{"compound": "Cd₂HgZnS₄", "space_group": "No. 6", "system": "copper on the mercury site, 1 out of 4", "method": "HSE06 hybrid DFT", "substitutional energy [eV]": 0.58}
{"compound": "Ca₃Pt₂Rh₂Ge₄", "space_group": "No. 12", "system": "tin on the germanium site (3-fold site), 1 out of 12", "method": "r2SCAN+SOC", "remark": "doubtful: it includes the strain energy of another functional's geometry", "substitutional energy [eV]": 0.49}
{"compound": "SrCaGe", "space_group": "No. 129", "system": "yttrium on the calcium site, 1 out of 8", "method": "HSE06 hybrid DFT", "remark": "doubtful: it includes the strain energy of another functional's geometry", "substitutional energy [eV]": 0.01}
{"compound": "In₂SbSe", "space_group": "No. 123", "system": "bismuth on the indium site (next to 2 Sb and 4 Se), 1 out of 16", "method": "HSE06 hybrid DFT", "remark": "doubtful", "substitutional energy [eV]": 0.48}